bixbyite In2O3 (Ia-3, no. 206), point defect Ca(In), charge 0, spin 1/2, on the In site with 6 O at a mean 2.18 Å, about C1 symmetry, nucleus: Ca with 6 O at 2.27 to 2.42 Å, part of the defect, 2.42 Å from the atom with the most spin by HSE06 hybrid DFT (remark: a lower, rearranged state exists; the isotropic part lacks core polarization) -> isotropic ⁴³Ca hyperfine coupling a 1.83 MHz, axial ⁴³Ca hyperfine coupling b (A∥ = a + 2b) -0.27 MHz